First-principles data

When V7O13 in P1 is calculated with r2SCAN+U, the bulk over shear modulus is 2.01, the longitudinal sound speed is 8.39 km/s, the transverse sound speed is 4.59 km/s, the mean sound speed is 5.12 km/s, the Debye temperature is 706 K and the minimum lattice thermal conductivity is 2.1 W/(m K).